Simulation summary

The recoil ejection of O from the surface of rearranged amorphous Al2O3 with F (one trajectory with 10.96 eV imparted along the outward normal to O lying 2.28 Å below the uppermost atom and held to the surface by 2 O-Al bonds, 1.11 nm² surface cell at 0 K) was studied in r2SCAN molecular dynamics (remark: a learned potential made the glass), where its backward pull on the O atom 4.78 fs into the trajectory equals 4.95 eV/Å, its backward pull on the O atom 10.21 fs into the trajectory equals 6.56 eV/Å, its backward pull on the O atom 15.92 fs into the trajectory equals 5.93 eV/Å, its backward pull on the O atom 25.48 fs into the trajectory equals 1.92 eV/Å, its backward pull on the O atom 38.09 fs into the trajectory equals 1.42 eV/Å and its backward pull on the O atom 57.62 fs into the trajectory equals 0.63 eV/Å.
The recoil ejection of O from the surface of fluorinated wurtzite ZnO(0001), with 5.6 bridging F per nm² (kick along the outward normal to the O atom, which has 4 O-Zn bonds to the surface and lies 1.69 Å below the highest atom, 1.08 nm² cell at 0 K, one trajectory after a recoil of 8.959 eV) was studied in r2SCAN molecular dynamics, where its backward pull on the O atom 5.26 fs into the trajectory equals 1.94 eV/Å, its backward pull on the O atom 10.82 fs into the trajectory equals 2.87 eV/Å, its backward pull on the O atom 15.9 fs into the trajectory equals 4.00 eV/Å, its backward pull on the O atom 23.02 fs into the trajectory equals 3.75 eV/Å, its backward pull on the O atom 32.09 fs into the trajectory equals 2.48 eV/Å and its backward pull on the O atom 43.14 fs into the trajectory equals 1.17 eV/Å.